Simulation summary

Formula, Symmetry, System, Theory, Remark, Work function Φ [eV]
Al4 Ga1 Pt1(110) slab, "I41/amd, no. 141", thickness t = 8.4 Å, GGA-PBEsol, -, 4.58
Hf2 Ir1 O8 Ti1(100) slab, "Cmm2, no. 35", thickness t = 10.0 Å, r²SCAN, -, 6.33
Al1 Co1 Ir1 Pt1(110) slab, "P4mm, no. 99", thickness t = 3.9 Å, SCAN+rVV10, -, 5.09
In3 Zr1, -, "thin film exposing the (100) face, ≈11-Å-thick layer", WC, -, 4.23
Hf3 Ir1 Ru2(101) slab, "P4/mmm, no. 123", thickness t = 9.2 Å, GGA-PBEsol, -, 3.65
ScSe5, Cmcm, "sheet, 1 layer", r2SCAN+D3(BJ), doubtful, 5.73
NbRh2Al3, P4/mmm, "(110) surface, 10.4 Å film", HSE06, -, 4.47
Ir1 Se1 Sn1(110) slab, "P21/c, no. 14", thickness t = 8.6 Å, LDA, -, 5.28